Computed values

When SrSeO3 in Pnma is calculated with r²SCAN+rVV10, the ΔEf is -2.07 eV/atom. Experimentally, SrSeO3 (phase not stated) has a formation enthalpy of -250.4 kcal/mol (298 K). When SrPb2Ir3O11 in Pn-3 is calculated with DFT (r2SCAN), the ΔEf is -1.23 eV/atom. When BaZn2Sb2 in Pnma is calculated with r²SCAN+rVV10, the ΔEf is -0.67 eV/atom. When Ge2SiO6 in P21/c is calculated with DFT (r2SCAN), the ΔEf is -2.15 eV/atom. When BeZnSi2As4 in I-42m is calculated with DFT (r2SCAN), the ΔEf is -0.26 eV/atom. We ran LAK on SrCa2P2 in P-3m1 and found that its ΔEf is -1.32 eV/atom. We ran DFT (r2SCAN) on SrNb7Mo2NS17 in Cm and found that its ΔEf is -1.25 eV/atom. When Li10Mg4MoN8 in I-4m2 is calculated with HSEsol, the ΔEf is -0.69 eV/atom.